First-principles data

compound	space group	system	theory	result
HfB12	Fm-3m	-	DFT (r2SCAN)	E_form -0.19 eV atom⁻¹
PtB	P-3m1	(11-20) face, 9.2-Å-thick slab	MGGAC	DOS near EF (about ±0.2 eV) 0.255 states/eV per atom